gaseous HfCl2 (name: hafnium dichloride) was studied in ωB97M-V without VV10//ωB97X-D3(BJ), where its dipole moment equals 0.38 D.

an isolated system of one neutral vanadium atom and one neutral gallium atom (μ < 0 if Ga is δ−, lowest-energy electronic solution found) was studied in scalar-relativistic r²SCAN, where its dipole moment (0.25 Å apart) equals 0.14 D, its dipole moment (0.3 Å apart) equals -0.57 D, its dipole moment (0.35 Å apart) equals -2.03 D, its dipole moment (0.4 Å apart) equals -3.38 D, its dipole moment (0.45 Å apart) equals -3.86 D and its dipole moment (0.5 Å apart) equals -3.21 D.

gaseous W2Br8S2 (from the crystal with space group P21/c, 2 formula units per primitive cell) was studied in rev-vdW-DF2, where its dipole moment equals 0.00 D, its lowest harmonic wavenumber equals 29 cm-1, its mean W-S bond length equals 2.101 Å and its mean W-Br bond length equals 2.621 Å.

an isolated system of one neutral argon atom and one neutral mercury atom (μ < 0 if Hg is δ−, lowest-energy electronic solution found) was studied in scalar-relativistic r²SCAN, where its dipole moment (0.3 Å apart) equals 3.66 D, its dipole moment (0.35 Å apart) equals 3.82 D, its dipole moment (0.4 Å apart) equals 3.73 D, its dipole moment (0.45 Å apart) equals 2.33 D, its dipole moment (0.5 Å apart) equals -0.66 D and its dipole moment (0.6 Å apart) equals -3.94 D.

gaseous RuH2(PF3)2 (name: dihydridobis(trifluorophosphine)ruthenium) was studied in ωB97M-V without VV10//ωB97X-D3(BJ), where its dipole moment equals 2.25 D.

Within scalar-relativistic r²SCAN, an isolated system of one neutral zirconium atom and one neutral platinum atom (μ < 0 if Pt is δ−, lowest-energy electronic solution found) is found to have a dipole moment (0.35 Å apart) of -1.20 D, a dipole moment (0.4 Å apart) of -5.48 D, a dipole moment (0.45 Å apart) of -2.56 D, a dipole moment (0.5 Å apart) of -1.90 D, a dipole moment (0.6 Å apart) of -3.54 D and a dipole moment (0.7 Å apart) of -5.15 D.

gaseous CBr2I2 (name: dibromodiiodomethane) was studied in ωB97M-V without VV10//ωB97X-D3(BJ), where its dipole moment equals 0.37 D.

gaseous Zr(CH2SiH2CH2SiH2N(CH3)2)(N(CH3)2)3 was studied in ωB97X-D3(BJ), where its dipole moment equals 3.00 D.

Within PBE0-D3(BJ), gaseous Zn(acac)2(py) (acac: acetylacetonato, py: pyridine) is found to have a dipole moment of 3.93 D, a HOMO energy of -6.06 eV, a calculated HOMO-LUMO gap of 4.53 eV, a zero-point energy of 830.3 kJ/mol, a standard entropy at 298 K of 683 J/(mol K) and a harmonic wavenumber of the strongest infrared band of 1661 cm-1.

gaseous SnH(OMe) (name: hydrido(methoxo)tin) was studied in ωB97M-V without VV10//ωB97X-D3(BJ), where its dipole moment equals 1.00 D.

an isolated pair of neutral Sc and Lu atoms (lowest electronic state found, positive if the Lu end is positive) was studied in scalar-relativistic r²SCAN, where its dipole moment (0.3 Å apart) equals 0.60 D, its dipole moment (0.35 Å apart) equals -0.17 D, its dipole moment (0.4 Å apart) equals 0.08 D, its dipole moment (0.45 Å apart) equals -0.04 D, its dipole moment (0.5 Å apart) equals -0.23 D and its dipole moment (0.6 Å apart) equals -0.17 D.

gaseous Co(HCOO)(acac) (acac: acetylacetonate) was studied in ωB97X-D3(BJ), where its dipole moment equals 3.56 D.

Within scalar-relativistic r²SCAN, an isolated system of one neutral antimony atom and one neutral bismuth atom (μ < 0 if Bi is δ−, lowest-energy electronic solution found) is found to have a dipole moment (0.9 Å apart) of -0.57 D, a dipole moment (1 Å apart) of -0.31 D, a dipole moment (1.1 Å apart) of -0.18 D, a dipole moment (1.2 Å apart) of -0.03 D, a dipole moment (1.3 Å apart) of 0.06 D and a dipole moment (1.4 Å apart) of 0.10 D.

Within ωB97X-D3(BJ), gaseous BH2N(CH3)2 is found to have a dipole moment of 2.03 D.

Within ωB97X-D3(BJ), gaseous RhH(OH)Cl(PF3)2 (remark: a species has a lower, rearranged form) is found to have a dipole moment of 3.96 D.

Within ωB97M-V without VV10//ωB97X-D3(BJ), gaseous Ru(CO)4(SMe2) (name: tetracarbonyl(dimethyl sulfide)ruthenium) is found to have a dipole moment of 4.69 D.

gaseous AuMe3 (name: trimethylgold) was studied in ωB97M-V without VV10//ωB97X-D3(BJ), where its dipole moment equals 0.68 D.

Within ωB97M-V without VV10//ωB97X-D3(BJ), gaseous As(SH)2 (name: bis(sulfanyl)arsenic) is found to have a dipole moment of 1.60 D.

Within PBE0-D3(BJ), gaseous GeF4(SMe2) is found to have a dipole moment of 6.29 D, a HOMO energy of -8.34 eV, a calculated HOMO-LUMO gap of 7.08 eV, a zero-point energy of 229.8 kJ/mol, a standard entropy at 298 K of 440 J/(mol K) and a harmonic wavenumber of the strongest infrared band of 721 cm-1.

gaseous CHCF was studied in PBE0-D3(BJ), where its dipole moment equals 0.57 D, its HOMO energy equals -8.33 eV, its calculated HOMO-LUMO gap equals 8.15 eV, its zero-point energy equals 54.1 kJ/mol and its standard entropy at 298 K equals 229 J/(mol K).

Within scalar-relativistic r²SCAN, an isolated system of one neutral carbon atom and one neutral neon atom (μ < 0 if Ne is δ−, lowest-energy electronic solution found) is found to have a dipole moment (0.3 Å apart) of -1.94 D, a dipole moment (0.35 Å apart) of -1.70 D, a dipole moment (0.4 Å apart) of -1.71 D, a dipole moment (0.45 Å apart) of -1.61 D, a dipole moment (0.5 Å apart) of -1.46 D and a dipole moment (0.6 Å apart) of -1.62 D.

Within scalar-relativistic r²SCAN, an isolated pair of neutral Si and Nb atoms (lowest electronic state found, positive if the Nb end is positive) is found to have a dipole moment (1.8 Å apart) of 1.59 D and a dipole moment (2 Å apart) of 2.30 D.

Within scalar-relativistic r²SCAN, an isolated pair of neutral P and I atoms (lowest electronic state found, positive if the I end is positive) is found to have a dipole moment (1.2 Å apart) of 1.57 D, a dipole moment (1.3 Å apart) of 1.50 D, a dipole moment (1.4 Å apart) of 1.57 D, a dipole moment (1.5 Å apart) of 1.68 D, a dipole moment (1.6 Å apart) of 1.76 D and a dipole moment (1.8 Å apart) of 1.70 D.

Within ωB97M-V without VV10//ωB97X-D3(BJ), gaseous RuCl(CO)3 (name: tricarbonylchlororuthenium) is found to have a dipole moment of 3.25 D.

gaseous Sn(tBu) (name: (tert-butyl)tin) was studied in ωB97M-V without VV10//ωB97X-D3(BJ), where its dipole moment equals 0.49 D.

Within ωB97M-V without VV10//ωB97X-D3(BJ), gaseous HfMeCl2 (name: dichloro(methyl)hafnium) is found to have a dipole moment of 1.25 D.

Within ωB97X-D3(BJ), gaseous MoF6 is found to have a dipole moment of 0.00 D.

Within ωB97M-V without VV10//ωB97X-D3(BJ), gaseous TaCl2 (name: tantalum dichloride) (remark: a ground state's spin is unsure) is found to have a dipole moment of 0.00 D.

Within scalar-relativistic r²SCAN, an isolated system of one neutral arsenic atom and one neutral lanthanum atom (μ < 0 if La is δ−, lowest-energy electronic solution found) is found to have a dipole moment (0.3 Å apart) of -1.57 D, a dipole moment (0.35 Å apart) of -1.68 D, a dipole moment (0.4 Å apart) of -0.09 D, a dipole moment (0.45 Å apart) of -1.41 D, a dipole moment (0.5 Å apart) of 0.48 D and a dipole moment (0.6 Å apart) of 1.53 D.

gaseous SiH3SiBr3 was studied in ωB97X-D3(BJ), where its dipole moment equals 1.45 D.

gaseous PtOBr (name: bromooxoplatinum) was studied in ωB97M-V without VV10//ωB97X-D3(BJ) (remark: a ground state's spin is unsure; spin-contaminated), where its dipole moment equals 1.10 D.

gaseous V(NCO)4 was studied in PBE0-D3(BJ), where its dipole moment equals 0.00 D, its HOMO energy equals -7.59 eV, its calculated HOMO-LUMO gap equals 2.91 eV, its zero-point energy equals 140.5 kJ/mol, its standard entropy at 298 K equals 532 J/(mol K) and its harmonic wavenumber of the strongest infrared band equals 2320 cm-1.